DFT results

PBEsol predicts that ZrSiC2 (P3m1, No. 156) has an average electron effective mass of 0.53 m₀.
PBE+D3 predicts that LiBiO3 (R-3) has an average electron effective mass of 0.31 m₀.
LDA predicts that Zn7S6Se (Imm2, No. 44) (-0.5% biaxial strain parallel to (001)) has an average electron effective mass of 0.16 m₀.
When BaTiO3 (P4mm) is measured, the electron mass is 6.5 m_e. PBEsol gives tetragonal BaTiO3 (P4mm) an average electron effective mass of 0.63 m₀.
PBEsol predicts that BaCaTi2O6 (Amm2, No. 38) has an average electron effective mass of 0.68 m₀.
PBEsol gives tantalum(V) oxide (Ta2O5) (Cm, No. 8) (uniaxial [001] strain of +4.5%) an average electron effective mass of 2.33 m₀.
rev-vdW-DF2 gives NaLiNb2O6 (R3, No. 146) (+2.4% biaxial strain parallel to (0001)) (remark: doubtful: the k-points may have missed a band edge, or a crossing of bands) an average electron effective mass of 1.17 m₀.
PBE predicts that BaSr2Ti3O9 (P-3m1) (-2% biaxial strain in the (0001) plane) has an average electron effective mass of 0.56 m₀.
r2SCAN gives Ba2ZrTiO6 (Pmm2, No. 25) (uniaxial [001] strain of +0.75%) (remark: doubtful) an average electron effective mass of 1.11 m₀.
revPBE predicts that H2CdGeO4 (Pm, No. 6) has an average electron effective mass of 0.26 m₀.
r2SCAN gives InGaAl2Se6 (Cm, No. 8) an average electron effective mass of 0.16 m₀.
Experiment gives unstrained SnO2 (P42/mnm) an electron mass of 0.3 m_e (density-of-states). LDA predicts that rutile stannic oxide (+0.5% biaxial strain parallel to (001)) has an average electron effective mass of 0.16 m₀.